formula & space group & case & theory & calculated band gap [eV] \\
\hline
Si$_{3}$C$_{2}$Sn & P3m1 & biaxially strained by +1.5% in the (0001) plane & GGA-PBEsol & 0.00 \\